Simulation summary

Zn3As2 (zinc arsenide) (P4_2/nmc) | HSE06+D3 | a: 8.240 angstrom | lattice parameter c: 11.584 angstrom [experiment: a = 8.316, c = 11.76 Å (Zn3P2 type)]
rock-salt calcium sulfide (Fm-3m) | LDA | ε(0): 11.4 [experiment: static permittivity = 9.3]
CsGeB3O7 (Pna2_1) | revPBE | formation enthalpy: -2.12 eV/atom
SmNbO4 (samarium niobate) (C2/c) | PBE0 | atomic volume: 12.9 Å³ per atom